DFT results

transition-state theory on rev-vdW-DF2//r²SCAN+rVV10 predicts that the reaction [C2H2N3]* + HfCp(NMe2)3 → NMe2* + [C2H2N3]Hf(C5H5)(NMe2)2 (HfCp(NMe2)3 = (cyclopentadienyl)tris(dimethylamido)hafnium) at a full inhibitor layer of 1,2,4-triazole (bound by triazole + OH* → C2H2N3* + H2O; 3.4 per nm²), less one molecule per cell, on amorphous SiO2 with 4.1×10¹⁴ OH/cm² (10 Pa gas pressure, 1.45 nm² cell) (remark: not checked against measurements; a higher saddle may lie on the way; an unconfirmed saddle; one patch of a glass that a learned potential made; the by-product is still bonded; the slab has a lower form; with estimated vibrations) has a log₁₀ of the net reaction rate per surface site (s⁻¹) at 150 °C, side reactions ignored of -3.0, a log₁₀ of the net reaction rate per surface site (s⁻¹) at 250 °C, side reactions ignored of -3.2 and a log₁₀ of the net reaction rate per surface site (s⁻¹) at 350 °C, side reactions ignored of -3.3.

transition-state theory on ωB97M-V//r²SCAN+rVV10 predicts that the reaction [C5H7O2]* + Hf(MeCp)2Me(OMe) → Me* + [C5H7O2]Hf(MeCp)2(OMe) (Hf(MeCp)2Me(OMe) = methoxo(methyl)bis(methylcyclopentadienyl)hafnium) at a full inhibitor layer of acetylacetone (enol) (bound by Hacac + NH2* → C5H7O2* + NH3; 3.4 per nm²) on amorphous Si3N4 with 4.3 NH2 and 4.3 NH per nm² (1.16 nm² cell, gas at 10 Pa) (remark: not checked against measurements; from a constrained structure, not a true saddle; its edge-sharing tetrahedra may be unusually reactive; one patch of a glass that a learned potential made; the final products' energy is unknown; the slab has a lower form; with estimated vibrations) has a log₁₀ of the net reaction rate per surface site (s⁻¹) at 150 °C, side reactions ignored of -66.1, a log₁₀ of the net reaction rate per surface site (s⁻¹) at 250 °C, side reactions ignored of -54.4 and a log₁₀ of the net reaction rate per surface site (s⁻¹) at 350 °C, side reactions ignored of -46.5.